compound & space group & system & functional & remark & result \\
\hline
CrPd12Zn3 & P4/mmm & - & r2SCAN meta-GGA & - & density of states within about 0.4 eV of the Fermi level 0.912 states/eV per atom; spin polarisation near the Fermi level 13.55 %; largest spin moment on one atom 3.236 μB \\
Ti5P6 & Cmmm & - & r2SCAN meta-GGA & - & density of states within about 0.4 eV of the Fermi level 0.537 states/eV per atom \\
MnNi2As & P4/mmm & -2.4% biaxial strain in the (001) plane & DFT (PBEsol) & - & density of states within about 0.4 eV of the Fermi level 0.584 states/eV per atom; largest spin moment on one atom 2.709 μB; energy relative to the unstrained cell 11.58 meV/atom; mean in-plane stress, positive in tension -6.920 GPa \\
NbCu2 & Cmcm & on the lattice of VCu2 & DFT (PBEsol) & - & density of states within about 0.4 eV of the Fermi level 0.650 states/eV per atom \\
AlGa5N5As & P3m1 & at 3 GPa & r2SCAN meta-GGA & doubtful: the k-mesh, or the interpolation on it, may be too coarse & density of states within about 0.4 eV of the Fermi level 0.082 states/eV per atom \\
Ga5Al3NSb7 & Pmm2 & - & DFT (PBEsol) & - & density of states within about 0.4 eV of the Fermi level 0.166 states/eV per atom \\
Sn5Se5S & Cm & - & SOGGA & - & density of states within about 0.4 eV of the Fermi level 0.383 states/eV per atom \\
FePtO4 & Imm2 & - & GAM & - & density of states within about 0.4 eV of the Fermi level 0.659 states/eV per atom; largest spin moment on one atom 3.809 μB \\
YNbN2 & P3m1 & P3m1 order with 12% unlike pairs & DFT (PBEsol) & - & density of states within about 0.4 eV of the Fermi level 0.310 states/eV per atom; energy relative to the P63/mmc order 218.2 meV/atom \\
Pd2AlGe & P21/c & - & r2SCAN+SOC & - & density of states within about 0.4 eV of the Fermi level 0.250 states/eV per atom \\
Sn2P3O10 & Cm & on the lattice of Pb2P3O10 & vdW-DF-C09 & doubtful: the average over energy may be far from the value at the Fermi level itself, and can even change the other way & density of states within about 0.4 eV of the Fermi level 0.229 states/eV per atom \\
Ni5Al6 & Immm & - & MVS & - & density of states within about 0.4 eV of the Fermi level 0.393 states/eV per atom \\
ZrMo2Si3C6 & P3m1 & - & DFT-LDA & - & density of states within about 0.4 eV of the Fermi level 0.325 states/eV per atom \\
TiIrGe & Pnma & - & r2SCAN meta-GGA & - & density of states within about 0.4 eV of the Fermi level 0.642 states/eV per atom; shear modulus (Hill average) 82.25 GPa; Young's modulus (Hill average) 217.7 GPa; Poisson's ratio (Hill average) 0.323; longitudinal speed of sound in a polycrystal 5.264 km/s; transverse speed of sound in a polycrystal 2.690 km/s \\
NpCo2Si2 & I4/mmm & - & DFT-LDA & - & density of states within about 0.4 eV of the Fermi level 1.680 states/eV per atom; largest spin moment on one atom 3.009 μB \\
orthorhombic lanthanum titanium trioxide & Pnma & +0.8% uniaxial strain along [001] & r2SCAN meta-GGA & - & density of states within about 0.4 eV of the Fermi level 0.485 states/eV per atom; energy relative to the unstrained cell 0.393 meV/atom; uniaxial stress, positive in tension 1.394 GPa \\
Hf4Pd2AgAu5 & I4mm & I4mm order with 40% unlike pairs & HSE06 hybrid DFT & - & density of states within about 0.4 eV of the Fermi level 0.201 states/eV per atom \\
Ni8B3C & P422 & +2.4% biaxial strain in the (110) plane, other dimensions held & r2SCAN meta-GGA & - & density of states within about 0.4 eV of the Fermi level 0.623 states/eV per atom; energy relative to the unstrained cell 17.30 meV/atom; mean in-plane stress, positive in tension 12.71 GPa \\
In3Ga3PSb5 & Pmm2 & -2.4% biaxial strain in the (001) plane & DFT (PBEsol) & - & density of states within about 0.4 eV of the Fermi level 0.392 states/eV per atom; energy relative to the unstrained cell 8.476 meV/atom; mean in-plane stress, positive in tension -0.953 GPa \\
Sc3TeS2 & P-3m1 & at 1 GPa & r2SCAN+D3(BJ) & - & density of states within about 0.4 eV of the Fermi level 0.559 states/eV per atom \\
La2CoPt3Ge4 & P-4m2 & spins ferromagnetic & v2-sregTM & - & density of states within about 0.4 eV of the Fermi level 0.496 states/eV per atom; spin polarisation near the Fermi level 2.79 %; largest spin moment on one atom 1.166 μB \\
ScTiHf2Pd12 & I4/mmm & - & r2SCAN meta-GGA & - & density of states within about 0.4 eV of the Fermi level 0.149 states/eV per atom \\
AlIn2Sb3 & Imm2 & +2% uniaxial strain along [100] & optPBE-vdW & - & density of states within about 0.4 eV of the Fermi level 0.373 states/eV per atom \\
La2Pt & Pnma & - & SG4 & - & density of states within about 0.4 eV of the Fermi level 1.021 states/eV per atom \\